Calculated properties

Within r²SCAN+rVV10, a wurtzite-phase Al₀.₇₅Sc₀.₂₅N (0001) layer between two grounded B-terminated ZrB₂ (0001) contacts (8 cation planes thick, ordered alloy with zigzag chains of the rarer cation, AlB2-type ZrB2 strained to fit the film, abrupt single-domain model, at the interface that the polarization points away from) (remark: not checked against measurements) is found to have an areal density of contacts from the film's Sc to the electrode's Zr of 2.8 per nm², a shortest length of contacts from the film's Sc to the electrode's Zr of 3.64 Å and a mean length of contacts from the film's Sc to the electrode's Zr of 3.64 Å.